crystal; functional; remark; ΔVt [V]; thickness increase [Å]; energy per cation with respect to the bulk crystalline oxide [eV]
a-SiO2/a-HfO2 (oxide layer: 75% Eu + 25% P); DFT-r2SCAN; a learned potential made the glass; -0.436; 3.03; -0.512
a-SiO2/a-HfO2 (oxide layer: 75% W + 25% Cs); DFT-r2SCAN; a learned potential made the glass; -0.768; 4.31; -0.684
a-SiO2/a-HfO2 (oxide layer: 50% Cs + 50% Na); DFT-r2SCAN; a learned potential made the glass; -2.33; 2.77; -1.46
a-SiO2/a-HfO2 (oxide layer: 75% W + 25% Sr); DFT-r2SCAN; a learned potential made the glass; -0.501; 3.91; -0.457